DFT results

[PBE0-D3(BJ)//ωB97X-D3(BJ)] gas-phase dissociative ionization e⁻ + Ga(CH2Ph)Cl2 → GaCl2 + CH2Ph⁺ + 2 e⁻ (remark: not checked against measurements): thermodynamic threshold (T = 0 K) = 9.83 eV